Q: What does r2SCAN+rVV10 give for the P21/c monoclinic phase of Hf0.5Zr0.5O2 with Mg dopants at 3.12% of cation sites and charge-neutralizing O vacancies at 1.56% of sites (clamped to the polar phase's (001) plane at -3% biaxial strain, in its own lowest orientation, one quasi-random Zr16Hf15MgO63 cell)?
A: The mean atomic charge of Mg from Bader analysis is 1.76 e, the mean atomic charge of Hf from Bader analysis is 2.71 e, the mean atomic charge of Zr from Bader analysis is 2.67 e and the mean atomic charge of O from Bader analysis is -1.35 e.

Task: estimate the r2SCAN+rVV10 result for Mg:HfO2 in the non-polar Pbcn phase, with Mg on 3.12% of cation sites and compensating V_O on 1.56% of O sites (stress-free, one quasi-random Hf31MgO63 cell).
Answer: mean atomic charge of Mg from Bader analysis 1.76 e, mean atomic charge of Hf from Bader analysis 2.73 e and mean atomic charge of O from Bader analysis -1.37 e

Task: estimate the r2SCAN+rVV10 result for wurtzite ZnO alloyed with Mg at 66.7% of the cation sites ((0001) film at +2% biaxial strain, one quasi-random Mg32Zn16O48 cell).
Answer: mean atomic charge of Mg from Bader analysis 1.74 e, mean atomic charge of Zn from Bader analysis 1.27 e and mean atomic charge of O from Bader analysis -1.58 e

Q: What does r2SCAN+rVV10 give for the P21/c monoclinic phase of Hf0.5Zr0.5O2 with Mg dopants at 6.25% of cation sites and charge-neutralizing O vacancies at 3.12% of sites (clamped to the polar phase's (001) plane at -2% biaxial strain, in its own lowest orientation, one quasi-random Hf15Zr15Mg2O62 cell)?
A: The mean atomic charge of Mg from Bader analysis is 1.76 e, the mean atomic charge of Hf from Bader analysis is 2.71 e, the mean atomic charge of Zr from Bader analysis is 2.67 e and the mean atomic charge of O from Bader analysis is -1.36 e.

Q: What does r2SCAN+rVV10 give for ZrO2 with the monoclinic P21/c structure and dual cation substitution by Mg (3.12%) and Mo (3.12%) (stress-free, one quasi-random Zr30MgMoO64 cell)?
A: The mean atomic charge of Mg from Bader analysis is 1.78 e, the mean atomic charge of Zr from Bader analysis is 2.68 e, the mean atomic charge of Mo from Bader analysis is 2.84 e and the mean atomic charge of O from Bader analysis is -1.33 e.

Q: What does r2SCAN+rVV10 give for non-polar orthorhombic (Pbcn) HfO2 with Mg on 3.12% of the cation sites and compensating vacancies on 1.56% of the O sites (clamped to the polar phase's (001) plane at 0% biaxial strain, in its own lowest orientation, one quasi-random Hf31MgO63 cell)?
A: The mean atomic charge of Mg from Bader analysis is 1.76 e, the mean atomic charge of Hf from Bader analysis is 2.74 e and the mean atomic charge of O from Bader analysis is -1.38 e.